Computed values

1. Al3InAs4 (space group P-43m): GGA-PBE frequency of the lowest Γ-point optical mode (negative values denote imaginary frequencies) 68.79 1/cm, signed birefringence (nε − nω) 0.000